Computed values

When the (112) face of tetragonal CaPb4Se5 [P4/nmm, no. 129] is calculated with r²SCAN+rVV10, the specific surface energy is 0.4 J/m².
When the (011) surface of RhSn [Pnma] is calculated with r²SCAN, the specific surface energy is 1.3 J/m².